DFT results

formula & system & theory & remark & reaction energy of the ligand's uptake [eV] \\
\hline
fluorinated (-111)-oriented slab of monoclinic HfO2 with 18.3 × 10¹⁴ fluorine atoms per cm² & reaction HfH3* + F* + SiH4(g) → HfH4* + SiH3F(g) at a top Hf atom (originally bonded to 6 F; already out on the surface, 6.3 Å from its lattice site), reconstructed surface, 1.31 nm² cell & RPBE//r2SCAN+rVV10 & not checked against measurements; includes a rearrangement of the surface; the last uptake includes an O atom's return to its site; the surface has many rebuilt forms, and lower ones may exist; the surface is metastable, as it has a lower form & 0.25 \\